| compound | space group | system | method | substitution energy [eV] |
|---|---|---|---|---|
| rhombohedral ZnSiCS | R3m, no. 160 | N_C, 1 out of 7 | PET-OMAD-S (machine-learned potential) | -2.25 |
| HfZrSe4 | P-3m1 | S substituting for Se (site 4 of 4), 1 in 24 | PET-OMat-S+D3(BJ) (machine-learned potential) | -0.53 |